Simulation summary

formula, symmetry, system, functional, remark, result, expt.
Sr₄Cr₆TeO₁₆, C2, -, PBE+U, -, cell volume per atom 18 A^3/atom, -
PbZnGeSe₄, I4̄, -, PBEsol, -, me* 0.75 m0, -
ordered W₀.₂₅Mo₀.₇₅N, P6̄m2, -, PBEsol, -, ρ 10.99 g/cm^3; mean nearest-neighbour (NN) spacing 2.156 Å, -
YNbC₂, R3̄m, -, PET-MAD-S 1.6 (machine-learned potential), -, formation enthalpy -0.6 eV atom⁻¹, -
NbWS₂Se₂, P3m1, under biaxial strain of -2.4% in the (0001) plane, MS2, -, density of states within about 0.2 eV of the Fermi energy 0.443 states/eV per atom, -
LaBiS3, P3m1, on the lattice of LaYS3, PBE, doubtful, ε(0) 30, -
trirutile zinc tantalate, -, [110] axis strained uniaxially by -2.4%, PBE, -, mean lateral strain ε_lat 0.450 %, -
BaAl₂HfO₆, Imm2, -, RPBE, -, direction-averaged hole mass mh (harmonic mean) 1.270 m0, -
Co₃IrSi₄, R3, -, SevenNet-l3i5 (machine-learned potential), -, compression modulus 221 GPa, -
Bi₂TeI, R3̄m, -, PBE+D3, -, cell volume per atom 38 A^3/atom, -
BiTaSe4, -, "sheet, -0.5% uniaxial strain in its plane, at right angles to a shortest lattice vector", PBE, -, a-axis length 3.645 Å; lattice constant b 6.836 Å; mean nearest-neighbour (NN) spacing 2.639 Å; thickness between the outermost atoms 3.474 Å; shortest Ta nearest-neighbour distance 2.507 Å; longest Ta bond length in the first coordination shell 2.675 Å, -
α-zirconium, P6₃/mmc, under biaxial strain of +1% in the (101̄0) plane, PBE, without LO-TO splitting, ω_max(Γ) 142 cm-1, -
B₃AlP₂As₂, Cm, -, PBEsol, -, formation enthalpy -0.1 eV atom⁻¹, -
α-tantalum metal, -, pressure: 2 GPa, MACE-MPA-0 (machine-learned potential), -, isotropic shear modulus μ (Hill approximation) 36.93 GPa; polycrystalline Young's modulus (Hill) 104.9 GPa; stiffness matrix element C11 260.0 GPa; stiffness matrix element C12 197.3 GPa; stiffness matrix element C44 41.19 GPa; ν_VRH 0.420, "Ta (Im-3m) at ambient pressure: Young's modulus = 186 GPa (wire), C44 = 82.5 GPa (single crystal); Ta (bcc, Im-3m) at ambient pressure: shear modulus = 69.2 GPa, C11 = 267 GPa, C12 = 161 GPa, Poisson's ratio = 0.34 (298 K)"
ordered Co₂Ge₀.₅Sn₀.₅, P6̄m2, -, MACE-MPA-0 (machine-learned potential), without LO-TO splitting, ω_max(Γ) 290 cm-1, -
Hf₂ZrO₆, Immm, -, SevenNet-l3i5+D3(BJ) (machine-learned potential), -, cell volume per atom 11 A^3/atom, -
MoSTe, P6₃mc, -, HSE06@PBE, -, calculated minimum direct band gap 1.857 eV, -
ZrTi2SnTe8, C2/m, -, LDA, -, density of states within about 0.4 eV of the Fermi energy 0.518 states/eV per atom, -
NaGaSSe, P3m1, lattice parameters set to InGaSSe values, PBE+D3(BJ), -, "mean nearest-neighbour (NN) spacing 2.536 Å; ⟨dNN⟩ (Na site, 4-fold coordination) 2.766 Å", -
WAl₃, I4/mmm, -, PBE, -, "ρ 7.200 g/cm^3; mean nearest-neighbour (NN) spacing 2.717 Å; a-axis length 3.842 Å; c 8.273 Å; ⟨dNN⟩ (W site, 12-fold coordination) 2.788 Å", -
ScNbO4, P-4m2, -, r²SCAN, -, a-axis length 3.496 Å; c 5.201 Å; ρ 5.275 g/cm^3; mean nearest-neighbour (NN) spacing 2.010 Å, -
ordered GaSe₀.₅S₀.₅, -, sheet, PBEsol, without LO-TO splitting, ω_max(Γ) 355 cm-1, -
magnesium silicon phosphide, Pna2₁, -, PBEsol, -, a-axis length 6.548 Å; lattice constant b 8.052 Å; c 6.324 Å; ρ 2.278 g/cm^3; mean nearest-neighbour (NN) spacing 2.311 Å, "MgSiP2 (chalcopyrite, I-42d): density = 2.29 g/cm³ (from lattice constants)"
cinnabar-type mercuric selenide, -, -, PBE+D3(BJ), doubtful, calculated energy band gap 0.7 eV, HgSe (F-43m): band gap = 0.0 eV (zero-gap material)